Computed values

(310)-oriented Co₃Fe₈ surface in C2/m, No. 12 / r2SCAN / surface energy γ: 2.85 J m⁻²